r2SCAN+rVV10 predicts that Pca2₁ ZrO2 with 3.12% Ca on cation sites, compensated by vacancies on 1.56% of O sites ((111) epitaxial film, -2% biaxial strain, alloy modeled by one Zr31CaO63 SQS) has a mean Bader charge of Ca of 1.58 e, a mean Bader charge of Zr of 2.68 e and a mean Bader charge of O of -1.34 e.

r2SCAN+rVV10 gives Pca2₁ HfO2 with 3.12% Ca on cation sites, compensated by vacancies on 1.56% of O sites (in-plane cell vectors of the polar phase's (111) plane scaled by -1% biaxial strain, own orientation of lowest energy, one special quasi-random Hf31CaO63 cell) a mean Bader charge of Ca of 1.57 e, a mean Bader charge of Hf of 2.73 e and a mean Bader charge of O of -1.37 e.